| compound | case | functional | remark | ΔE of dissociation at 0 K [eV] |
|---|---|---|---|---|
| gas-phase dissociation BH2(vinyl)⁺ → BH2⁺ + C2H3 | - | ωB97M-V//ωB97X-D3(BJ) | not checked against measurements | 3.38 |
| gas-phase reaction NbF5(AsH3)⁻ → NbF4(AsH3) + F⁻ | - | ωB97M-V//ωB97X-D3(BJ) | not checked against measurements | 3.70 |
| the gas-phase dissociation MoCp(allyl)(CO)⁻ → MoCp(CO)⁻ + allyl | - | ωB97M-V//ωB97X-D3(BJ) | not checked against measurements; a ground state's spin is unsure | 3.89 |
| gas-phase dissociation C2H6⁺ → CH3⁺ + CH3 | parent molecule: ethane | ωB97M-V//ωB97X-D3(BJ) | not checked against measurements | 2.27 |
| unimolecular decomposition Hf(NCO)3⁻ → NCO + Hf(NCO)2⁻ in vacuum | - | ωB97M-V//ωB97X-D3(BJ) | not checked against measurements | 5.39 |
| gas-phase reaction TaCl2Br⁻ → TaClBr + Cl⁻ | - | ωB97M-V//ωB97X-D3(BJ) | not checked against measurements; a ground state's spin is unsure | 2.74 |
| unimolecular decomposition Bi(SiH3)3⁻ → SiH3 + Bi(SiH3)2⁻ in vacuum | - | ωB97M-V//ωB97X-D3(BJ) | not checked against measurements | 0.78 |
| gas-phase dissociation CuMe2⁺ (rearranged) → CuMe + CH3⁺ | - | ωB97M-V//ωB97X-D3(BJ) | not checked against measurements; the double hybrid and the other functionals disagree | 4.61 |